According to G0W0@ωB97X-D3(BJ)//ωB97X-D3(BJ), gaseous Ni(MeCp) (name: (methylcyclopentadienyl)nickel) (remark: not checked against measurements) has an E_B of occupied level 19 (numbered from the HOMO, degenerate levels grouped) of 13.4 eV, an E_B of occupied level 20 (numbered from the HOMO, degenerate levels grouped) of 14.3 eV, an E_B of occupied level 21 (numbered from the HOMO, degenerate levels grouped) of 14.3 eV, an E_B of occupied level 22 (numbered from the HOMO, degenerate levels grouped) of 16.3 eV, an E_B of occupied level 23 (numbered from the HOMO, degenerate levels grouped) of 17.2 eV and an E_B of occupied level 24 (numbered from the HOMO, degenerate levels grouped) of 17.6 eV.

At the G0W0@ωB97X-D3(BJ)//ωB97X-D3(BJ) level, gaseous Ru(OMe)2 (name: dimethoxoruthenium) (remark: not checked against measurements) shows an E_B of occupied level 19 (numbered from the HOMO, degenerate levels grouped) of 15.7 eV, an E_B of occupied level 20 (numbered from the HOMO, degenerate levels grouped) of 16.2 eV, an E_B of occupied level 21 (numbered from the HOMO, degenerate levels grouped) of 21.8 eV, an E_B of occupied level 22 (numbered from the HOMO, degenerate levels grouped) of 29.6 eV and an E_B of occupied level 23 (numbered from the HOMO, degenerate levels grouped) of 30.2 eV.

According to G0W0@ωB97X-D3(BJ)//ωB97X-D3(BJ), gaseous MoCl4(NMe2) (name: tetrachloro(dimethylamido)molybdenum) (remark: not checked against measurements) has an E_B of occupied level 19 (numbered from the HOMO, degenerate levels grouped) of 21.5 eV, an E_B of occupied level 20 (numbered from the HOMO, degenerate levels grouped) of 24.2 eV, an E_B of occupied level 21 (numbered from the HOMO, degenerate levels grouped) of 24.2 eV, an E_B of occupied level 22 (numbered from the HOMO, degenerate levels grouped) of 24.8 eV and an E_B of occupied level 23 (numbered from the HOMO, degenerate levels grouped) of 29.1 eV.

At the G0W0@ωB97X-D3(BJ)//ωB97X-D3(BJ) level, gaseous FeF(CO)2 (name: dicarbonylfluoroiron) (remark: not checked against measurements; a ground state's spin is unsure) shows an E_B of occupied level 19 (numbered from the HOMO, degenerate levels grouped) of 35.9 eV.

According to G0W0@ωB97X-D3(BJ)//ωB97X-D3(BJ), gaseous In(EtCp)Me (name: (ethylcyclopentadienyl)(methyl)indium) (remark: not checked against measurements) has an E_B of occupied level 19 (numbered from the HOMO, degenerate levels grouped) of 21.9 eV, an E_B of occupied level 20 (numbered from the HOMO, degenerate levels grouped) of 23.7 eV, an E_B of occupied level 21 (numbered from the HOMO, degenerate levels grouped) of 24.5 eV and an E_B of occupied level 22 (numbered from the HOMO, degenerate levels grouped) of 26.5 eV.

According to G0W0@ωB97X-D3(BJ)//ωB97X-D3(BJ), gaseous WOCl4(NHMe2) (name: tetrachloro(dimethylamine)oxotungsten) (remark: not checked against measurements) has an E_B of occupied level 19 (numbered from the HOMO, degenerate levels grouped) of 23.8 eV, an E_B of occupied level 20 (numbered from the HOMO, degenerate levels grouped) of 24.7 eV, an E_B of occupied level 21 (numbered from the HOMO, degenerate levels grouped) of 25.3 eV, an E_B of occupied level 22 (numbered from the HOMO, degenerate levels grouped) of 29.3 eV and an E_B of occupied level 23 (numbered from the HOMO, degenerate levels grouped) of 29.4 eV.

At the G0W0@ωB97X-D3(BJ)//ωB97X-D3(BJ) level, gaseous ZrCp(NMe2)3 (name: (cyclopentadienyl)tris(dimethylamido)zirconium) (remark: not checked against measurements) shows an E_B of occupied level 19 (numbered from the HOMO, degenerate levels grouped) of 22.4 eV, an E_B of occupied level 20 (numbered from the HOMO, degenerate levels grouped) of 26.5 eV, an E_B of occupied level 21 (numbered from the HOMO, degenerate levels grouped) of 26.6 eV, an E_B of occupied level 22 (numbered from the HOMO, degenerate levels grouped) of 26.8 eV and an E_B of occupied level 23 (numbered from the HOMO, degenerate levels grouped) of 35.7 eV.

At the G0W0@ωB97X-D3(BJ)//ωB97X-D3(BJ) level, gaseous CoHCl2 (name: dichlorohydridocobalt) (remark: not checked against measurements) shows an E_B of occupied level 19 (numbered from the HOMO, degenerate levels grouped) of 25.1 eV.

At the G0W0@ωB97X-D3(BJ)//ωB97X-D3(BJ) level, gaseous PdCl2 (name: palladium dichloride) (remark: not checked against measurements) shows an E_B of occupied level 19 (numbered from the HOMO, degenerate levels grouped) of 25.1 eV.

At the G0W0@ωB97X-D3(BJ)//ωB97X-D3(BJ) level, gaseous Cu(OH)(dmap) (name: (1-dimethylamino-2-propoxo)(hydroxo)copper) (remark: not checked against measurements) shows an E_B of occupied level 19 (numbered from the HOMO, degenerate levels grouped) of 12.9 eV, an E_B of occupied level 20 (numbered from the HOMO, degenerate levels grouped) of 13.3 eV, an E_B of occupied level 21 (numbered from the HOMO, degenerate levels grouped) of 13.4 eV, an E_B of occupied level 22 (numbered from the HOMO, degenerate levels grouped) of 13.5 eV, an E_B of occupied level 23 (numbered from the HOMO, degenerate levels grouped) of 13.6 eV and an E_B of occupied level 24 (numbered from the HOMO, degenerate levels grouped) of 13.6 eV.

At the G0W0@ωB97X-D3(BJ)//ωB97X-D3(BJ) level, gaseous RhCp(C2Me2)(CO) (name: (2-butyne)(carbonyl)(cyclopentadienyl)rhodium) (remark: not checked against measurements) shows an E_B of occupied level 19 (numbered from the HOMO, degenerate levels grouped) of 18.0 eV, an E_B of occupied level 20 (numbered from the HOMO, degenerate levels grouped) of 18.2 eV, an E_B of occupied level 21 (numbered from the HOMO, degenerate levels grouped) of 21.8 eV, an E_B of occupied level 22 (numbered from the HOMO, degenerate levels grouped) of 22.5 eV, an E_B of occupied level 23 (numbered from the HOMO, degenerate levels grouped) of 23.6 eV and an E_B of occupied level 24 (numbered from the HOMO, degenerate levels grouped) of 24.8 eV.

At the G0W0@ωB97X-D3(BJ)//ωB97X-D3(BJ) level, gaseous InMe(dmp) (name: (3-dimethylaminopropyl)(methyl)indium) (remark: not checked against measurements) shows an E_B of occupied level 19 (numbered from the HOMO, degenerate levels grouped) of 22.0 eV, an E_B of occupied level 20 (numbered from the HOMO, degenerate levels grouped) of 22.6 eV, an E_B of occupied level 21 (numbered from the HOMO, degenerate levels grouped) of 22.8 eV, an E_B of occupied level 22 (numbered from the HOMO, degenerate levels grouped) of 23.5 eV, an E_B of occupied level 23 (numbered from the HOMO, degenerate levels grouped) of 24.7 eV and an E_B of occupied level 24 (numbered from the HOMO, degenerate levels grouped) of 29.3 eV.

According to G0W0@ωB97X-D3(BJ)//ωB97X-D3(BJ), gaseous Co(CF3)(CO)3 (name: tricarbonyl(trifluoromethyl)cobalt) (remark: not checked against measurements; a ground state's spin is unsure) has an E_B of occupied level 19 (numbered from the HOMO, degenerate levels grouped) of 36.9 eV and an E_B of occupied level 20 (numbered from the HOMO, degenerate levels grouped) of 39.5 eV.

At the G0W0@ωB97X-D3(BJ)//ωB97X-D3(BJ) level, gaseous CoCp(PH3) (name: (cyclopentadienyl)(phosphine)cobalt) (remark: not checked against measurements) shows an E_B of occupied level 19 (numbered from the HOMO, degenerate levels grouped) of 14.2 eV, an E_B of occupied level 20 (numbered from the HOMO, degenerate levels grouped) of 14.2 eV, an E_B of occupied level 21 (numbered from the HOMO, degenerate levels grouped) of 17.0 eV, an E_B of occupied level 22 (numbered from the HOMO, degenerate levels grouped) of 17.4 eV, an E_B of occupied level 23 (numbered from the HOMO, degenerate levels grouped) of 21.5 eV and an E_B of occupied level 24 (numbered from the HOMO, degenerate levels grouped) of 21.9 eV.

At the G0W0@ωB97X-D3(BJ)//ωB97X-D3(BJ) level, gaseous WF3Cl3 (name: trichlorotrifluorotungsten) (remark: not checked against measurements) shows an E_B of occupied level 19 (numbered from the HOMO, degenerate levels grouped) of 37.6 eV.

According to G0W0@ωB97X-D3(BJ)//ωB97X-D3(BJ), gaseous Ir(cod) (name: (1,5-cyclooctadiene)iridium) (remark: not checked against measurements) has an E_B of occupied level 19 (numbered from the HOMO, degenerate levels grouped) of 16.3 eV, an E_B of occupied level 20 (numbered from the HOMO, degenerate levels grouped) of 17.0 eV, an E_B of occupied level 21 (numbered from the HOMO, degenerate levels grouped) of 18.0 eV, an E_B of occupied level 22 (numbered from the HOMO, degenerate levels grouped) of 19.3 eV, an E_B of occupied level 23 (numbered from the HOMO, degenerate levels grouped) of 21.2 eV and an E_B of occupied level 24 (numbered from the HOMO, degenerate levels grouped) of 21.9 eV.

At the G0W0@ωB97X-D3(BJ)//ωB97X-D3(BJ) level, gaseous RhCp(N2) (name: (cyclopentadienyl)(dinitrogen)rhodium) (remark: not checked against measurements; a ground state's spin is unsure) shows an E_B of occupied level 19 (numbered from the HOMO, degenerate levels grouped) of 22.4 eV, an E_B of occupied level 20 (numbered from the HOMO, degenerate levels grouped) of 26.8 eV and an E_B of occupied level 21 (numbered from the HOMO, degenerate levels grouped) of 34.5 eV.

At the G0W0@ωB97X-D3(BJ)//ωB97X-D3(BJ) level, gaseous ScCl2(NHtBu) (name: (tert-butylamido)dichloroscandium) (remark: not checked against measurements) shows an E_B of occupied level 19 (numbered from the HOMO, degenerate levels grouped) of 27.4 eV and an E_B of occupied level 20 (numbered from the HOMO, degenerate levels grouped) of 39.6 eV.

According to G0W0@ωB97X-D3(BJ)//ωB97X-D3(BJ), gaseous Ni(dmap) (name: (1-dimethylamino-2-propoxo)nickel) (remark: not checked against measurements) has an E_B of occupied level 19 (numbered from the HOMO, degenerate levels grouped) of 13.2 eV, an E_B of occupied level 20 (numbered from the HOMO, degenerate levels grouped) of 13.8 eV, an E_B of occupied level 21 (numbered from the HOMO, degenerate levels grouped) of 14.2 eV, an E_B of occupied level 22 (numbered from the HOMO, degenerate levels grouped) of 14.6 eV, an E_B of occupied level 23 (numbered from the HOMO, degenerate levels grouped) of 15.1 eV and an E_B of occupied level 24 (numbered from the HOMO, degenerate levels grouped) of 16.1 eV.

According to G0W0@ωB97X-D3(BJ)//ωB97X-D3(BJ), gaseous Ru(dmbd)(CO)3 (name: tricarbonyl(2,3-dimethylbutadiene)ruthenium) (remark: not checked against measurements) has an E_B of occupied level 19 (numbered from the HOMO, degenerate levels grouped) of 20.2 eV, an E_B of occupied level 20 (numbered from the HOMO, degenerate levels grouped) of 21.7 eV, an E_B of occupied level 21 (numbered from the HOMO, degenerate levels grouped) of 22.9 eV, an E_B of occupied level 22 (numbered from the HOMO, degenerate levels grouped) of 24.1 eV, an E_B of occupied level 23 (numbered from the HOMO, degenerate levels grouped) of 26.3 eV and an E_B of occupied level 24 (numbered from the HOMO, degenerate levels grouped) of 34.5 eV.

According to G0W0@ωB97X-D3(BJ)//ωB97X-D3(BJ), gaseous Co(CO)2(NO)(NCMe) (name: (acetonitrile)dicarbonyl(nitrosyl)cobalt) (remark: not checked against measurements; spin-contaminated) has an E_B of occupied level 19 (numbered from the HOMO, degenerate levels grouped) of 16.9 eV, an E_B of occupied level 20 (numbered from the HOMO, degenerate levels grouped) of 18.3 eV, an E_B of occupied level 21 (numbered from the HOMO, degenerate levels grouped) of 18.7 eV, an E_B of occupied level 22 (numbered from the HOMO, degenerate levels grouped) of 18.9 eV, an E_B of occupied level 23 (numbered from the HOMO, degenerate levels grouped) of 19.8 eV and an E_B of occupied level 24 (numbered from the HOMO, degenerate levels grouped) of 21.4 eV.

According to G0W0@ωB97X-D3(BJ)//ωB97X-D3(BJ), gaseous Cu(nacnac)(PH3) (name: (N,N'-dimethyl-2,4-pentanediiminato)(phosphine)copper) (remark: not checked against measurements) has an E_B of occupied level 19 (numbered from the HOMO, degenerate levels grouped) of 14.9 eV, an E_B of occupied level 20 (numbered from the HOMO, degenerate levels grouped) of 15.3 eV, an E_B of occupied level 21 (numbered from the HOMO, degenerate levels grouped) of 15.7 eV, an E_B of occupied level 22 (numbered from the HOMO, degenerate levels grouped) of 16.5 eV, an E_B of occupied level 23 (numbered from the HOMO, degenerate levels grouped) of 17.8 eV and an E_B of occupied level 24 (numbered from the HOMO, degenerate levels grouped) of 20.6 eV.

At the G0W0@ωB97X-D3(BJ)//ωB97X-D3(BJ) level, gaseous RuCp(SiH3)(CO)2 (name: dicarbonyl(cyclopentadienyl)(silyl)ruthenium) (remark: not checked against measurements) shows an E_B of occupied level 19 (numbered from the HOMO, degenerate levels grouped) of 18.8 eV, an E_B of occupied level 20 (numbered from the HOMO, degenerate levels grouped) of 23.3 eV, an E_B of occupied level 21 (numbered from the HOMO, degenerate levels grouped) of 27.7 eV and an E_B of occupied level 22 (numbered from the HOMO, degenerate levels grouped) of 34.2 eV.

According to G0W0@ωB97X-D3(BJ)//ωB97X-D3(BJ), gaseous TaF5(NHMe2) (name: (dimethylamine)pentafluorotantalum) (remark: not checked against measurements) has an E_B of occupied level 19 (numbered from the HOMO, degenerate levels grouped) of 35.5 eV and an E_B of occupied level 20 (numbered from the HOMO, degenerate levels grouped) of 36.4 eV.